Calculations on the KLaO$_2$(10-14) (R-3m)/ZnS(100) (F-43m) interface with r²SCAN+rVV10 yield a work of separation of 1.13 J/m², a shortest distance across of 1.93 Å and an interface dipole of -2.40 eV.
Calculations on Gd$_3$BiO$_3$(100) (C2/m)/Ge(100) (Fd-3m) with r²SCAN+rVV10 with HSE06 band edges (remark: 4f levels left out) yield a valence offset (film less substrate) of 0.430 eV and a conduction offset (film less substrate) of 0.380 eV.
Calculations on an In2Se3-oct/BiI$_3$ heterobilayer with r²SCAN+rVV10 yield a binding energy of 10.6 meV/Å², a spacing of 3.59 Å and an interface dipole of 0.0908 eV.
Calculations on Pa-3 MgTe2(110) on Pn-3m Cu2O(110) with r²SCAN+rVV10 yield a work of separation of 1.30 J/m², a shortest distance across of 1.97 Å and an interface dipole of 0.314 eV.
With DFT-PBEsol, we obtain for the (10-10) surface of Ti3V2Ge3 in P63/mcm a work function of 4.84 eV.
With DFT-HSE06, we obtain for TlIn2GaSe4 in I222 a calculated band gap of 0.71 eV.
With r²SCAN+rVV10, we obtain for Au(001) on ZrO$_2$(101) (tetragonal zirconia structure) (remark: this method failed a lab check: a work of adhesion's change between two substrates) a work of separation of 0.800 J/m², a work of adhesion (at most twice the metal's surface energy) of 0.799 J/m² and a contact angle of 115 degrees.
With DFT-r2SCAN, we obtain for Ti2SbP in P63/mmc a density of 5.72 g/cm³, an energy above competing phases of -62 meV/atom, a cohesive energy of 4.84 eV/atom and a states at Fermi level of 0.35 per eV per atom.
Calculations on the GaAs$_{0.6875}$P$_{0.3125}$/AlAs$_{0.125}$P$_{0.875}$ interface on a (001) GaAs substrate with HSE06 + SOC yield an electron barrier from the first layer into the second of -0.454 eV, a hole barrier from the first layer into the second of 0.769 eV, a calculated first layer's gap of 1.55 eV and a calculated second layer's gap of 1.86 eV.
Calculations on Bi$_2$MoO$_6$(100) (Pca2$_1$) covered by Pd(100) (Fm-3m) with r²SCAN+rVV10 with HSE06 band edges (remark: this method failed a lab check: a barrier's change between two metals on one substrate) yield an electron barrier of 0.591 eV and a hole barrier of 2.45 eV.
With r²SCAN+rVV10, we obtain for the Al$_5$C$_3$N(0001) (P6$_3$/mmc)/CaF$_2$(111) (Fm-3m) interface a work of separation of 0.456 J/m², a shortest distance across of 1.88 Å and an interface dipole of 1.10 eV.
With r²SCAN+rVV10 with HSE06 band edges, we obtain for Ca$_2$Sn(001) (Pnma)/AlN(11-20) (P6$_3$mc), coincidence cell 2 a valence offset (film less substrate) of 3.54 eV and a conduction offset (film less substrate) of -1.72 eV.
With r²SCAN+rVV10, we obtain for the Mg(10-10) (P6$_3$/mmc)/ZrO$_2$(100) (Pca2$_1$) interface a shortest distance across of 2.00 Å and an interface dipole of -0.0355 eV.
Calculations on Ca$_2$YO$_3$ (calcium yttrium oxide) in Immm with DFT-r2SCAN yield a bulk modulus of 132 GPa.
With DFT-PBEsol, we obtain for intermetallic Sc$_6$Fe$_2$Pb in Immm a bulk modulus of 77 GPa.
With HSE06 with r²SCAN's spin-orbit shift, we obtain for a PtS$_2$/Mo$_{0.5}$W$_{0.5}$S$_2$ heterobilayer a calculated lower sheet's gap of 2.05 eV and a calculated upper sheet's gap of 2.62 eV.